Computed values

With DFT-HSE06, we obtain for the (111) surface of tantalum dihydride (TaH2) in Fm-3m, No. 225 (5.2 Å film) an average DOS within approximately ±0.2 eV of the Fermi level of 0.447 states/eV per atom.
Calculations on RhNiP in P4/nmm, No. 129 with DFT-r2SCAN yield an average DOS within approximately ±0.2 eV of the Fermi level of 0.123 states/eV per atom.
Calculations on the LaYPS (11-20) surface in R3m, No. 160 (6.1 Å film) with HSEsol+SOC yield an average DOS within approximately ±0.2 eV of the Fermi level of 0.322 states/eV per atom.
With r2SCAN+SOC, we obtain for the (11-20) surface of Mg3Pd in P63/mmc (11.5 Å film) (remark: doubtful) an average DOS within approximately ±0.2 eV of the Fermi level of 0.499 states/eV per atom.
With HSE12s, we obtain for a (111) film of La6CSb2 (about 12 Å thick (on the ordered crystal's own axes), with Gd for the outermost La) an average DOS within approximately ±0.2 eV of the Fermi level of 0.575 states/eV per atom, a spin polarization P close to the Fermi level of 21.26 % and a maximum local spin moment of 7.085 μB.
With HISS, we obtain for the (10-10) surface of PtNi2Al3 in P-3m1 (7.2 Å film) (remark: doubtful) an average DOS within approximately ±0.2 eV of the Fermi level of 0.302 states/eV per atom.
With HISS, we obtain for a slab cut parallel to the (110) plane of CaYPt2 (about 10 Å thick (on the ordered crystal's own axes), with Ba for the outermost Ca) an average DOS within approximately ±0.2 eV of the Fermi level of 0.387 states/eV per atom.
With r2SCAN+SOC, we obtain for the (100) surface of LaRh2Si2N in I4/mmm (8.0 Å film) an average DOS within approximately ±0.2 eV of the Fermi level of 0.397 states/eV per atom.
Calculations on the Ta2Se3 (110) surface in P2_1/m, No. 11 (11.9 Å film) with DFT-PBEsol yield an average DOS within approximately ±0.2 eV of the Fermi level of 0.340 states/eV per atom.
Calculations on the Co2AlSi (110) surface in P4/mmm, No. 123 (3.8 Å film) with DFT (LDA) yield an average DOS within approximately ±0.2 eV of the Fermi level of 1.095 states/eV per atom, a spin polarization P close to the Fermi level of -31.54 % and a maximum local spin moment of 0.478 μB.
With DFT-HSE06, we obtain for the (110) surface of Y2TeSe in P4mm (11.6 Å film) an average DOS within approximately ±0.2 eV of the Fermi level of 0.452 states/eV per atom.
Calculations on La2Pd6Zn in P-3m1, No. 164 with DFT-r2SCAN yield an average DOS within approximately ±0.2 eV of the Fermi level of 0.244 states/eV per atom.
With DFT-PBEsol, we obtain for the ScFeCo2Sb2 (010) surface in Pmn2_1, No. 31 (8.2 Å film) an average DOS within approximately ±0.2 eV of the Fermi level of 0.736 states/eV per atom, a spin polarization P close to the Fermi level of 3.75 % and a maximum local spin moment of 2.604 μB.
With DFT-r2SCAN, we obtain for the Nb2MnSi2 (100) surface in P4/mbm, No. 127 (12.6 Å film) (remark: not the ground state) an average DOS within approximately ±0.2 eV of the Fermi level of 0.532 states/eV per atom, a spin polarization P close to the Fermi level of 11.76 % and a maximum local spin moment of 3.875 μB.
Calculations on the PtIn5 (100) surface in I4/mcm, No. 140 (7.0 Å film) with rev-vdW-DF2 yield an average DOS within approximately ±0.2 eV of the Fermi level of 0.508 states/eV per atom.
With mTASK, we obtain for the Zr2Sn (100) surface in Pnma, No. 62 (8.9 Å film) an average DOS within approximately ±0.2 eV of the Fermi level of 0.957 states/eV per atom.